Simulation summary

According to rSCAN, a gallium-on-aluminum substitution (site 2 of 3) in Ru₆Al₅P [#12] (1-in-10 replacement) (remark: doubtful: it includes the strain energy of another functional's geometry) has a substitution energy E_sub of 0.87 eV.
According to DFT-HSE06, a mercury-on-zinc substitution (site 2 of 2) in Zr₄NiZn₃ [#123] (1-in-12 replacement) (remark: doubtful: the cells may differ in a second way, such as a distortion that only some of them made, so their differences needn't come from the stated change) has a substitution energy E_sub of 0.08 eV.
According to DFT-HSE06, CoSi₄ [#139] has an electronic DOS in a window of about ±0.4 eV centered on the Fermi energy of 0.187 states/eV per atom.
According to PET-MAD-S 1.6 (machine-learned potential), Pd₅AgAu₂ [#65] has a B_0 of 145 GPa.
At the vdW-DF3-opt1 level, TaW₂Mo (010) [#71] (6.7 Å thick film) shows an E_vac − E_F of 4.94 eV.
At the DFT-PBEsol level, a niobium-on-titanium substitution (site 2 of 2) in ordered TiFeRhGa₀.₅Al₀.₅ [#115] (1-in-8 replacement) shows a computed gap between the highest occupied and lowest unoccupied levels of 0.000 eV.
According to MS1, the (110) surface of Hf2Pt2GaBi [I-42d] (6.7 Å film) (remark: doubtful: it includes the strain energy of another functional's geometry) has a surface energy γ of 1.72 J/m².
At the DFT-PBEsol level, a (110) film of Y₅PdTe₄ (approximately 13 Å thick, indexed in the unit cell of the ordered structure) shows a lattice parameter along the a axis of 6.063 Å, a unit-cell edge length b of 13.44 Å, an average nearest-neighbor distance of 2.866 Å and a thickness between the outermost atoms of 12.36 Å.
At the DSH level, W3MoSeTe7 [P3m1] shows a computed width of the largest electronic gap close to E_F of 0.973 eV and a computed gap between the highest occupied and lowest unoccupied levels of 0.973 eV.
According to DFT-PBEsol, a niobium-on-tin substitution in Ti₃Sn [#221] (1-in-8 replacement) has a substitution energy E_sub of 1.23 eV.
According to DFT-HSE06, the (110) surface of CdF2 [P42/mnm] (14.5 Å film) has an average nearest-neighbor distance of 2.199 Å, a film thickness (nucleus to nucleus) of 13.80 Å and a shortest interatomic distance of 2.137 Å.
According to SevenNet-l3i5 (machine-learned potential), a rhenium-on-manganese substitution in MnFeSi₂ [#225] (1-in-8 replacement) has a substitution energy E_sub of 0.98 eV.
At the DFT-HSE06 level, La₄Au₂Ag₃ [#164] shows a computed E_gap of 0.00 eV.
At the PET-MAD-S 1.6 (machine-learned potential) level, the (10-10) surface of HfPo [P63/mmc] (9.6 Å film) shows a surface energy γ of 0.36 J/m².
According to DFT-r2SCAN, BaCa₂Au₂ (100) [#139] (9.6 Å thick film) has a computed E_gap of 0.00 eV.
At the DFT (LDA) level, neutral interstitial lithium in Ba₂MgP₂ [#72] (relative to the pure elements, supercell of 30 atoms) (remark: doubtful: it includes the strain energy of another functional's geometry) shows an E_f of 0.12 eV.
According to r2SCAN+D3(BJ)+SOC, Y5Ag [P4/mmm] has a volume per atom of 29.7 A^3/atom.
At the MS2 level, LiSeAsS [#8] (remark: doubtful: it includes the strain energy of another functional's geometry) shows a heat of formation of -0.65 eV per atom.
According to DFT-HSE06, Sb substituting for Si in Mg2SnSiN4 [I-4] (under -1.5% of biaxial strain in the (001) plane, 1 in 4) (remark: doubtful: it includes the strain energy of another functional's geometry) has a substitution energy E_sub of 5.99 eV.
According to evGW0@r2SCAN, InGa₂P₂Sb [#8] has a computed E_gap of 0.88 eV.
According to DFT-r2SCAN, Pb substituting for Hf in HfTi4NbN6 [P4mm] (1 in 4) has a mean dopant–neighbour distance over the 6 closest atoms of 2.701 Å and a change in cell volume per atom of 8.315 %.
According to PET-OMat-S (machine-learned potential), a ruthenium-on-cobalt substitution in TaCoAl₅ [#123] (1-in-4 replacement) has a substitution energy E_sub of -0.11 eV.
At the r2SCAN+rVV10 level, LaScNiS₃ (010) [#11] (5.6 Å thick film) (remark: doubtful: the gap is so narrow that the bands may be crossed or inverted) shows a computed E_gap of 0.07 eV.
According to DFT-r2SCAN, MnFe₃Ni (110) [#107] (9.8 Å thick film) has a net spin moment of 2.64 μB per atom.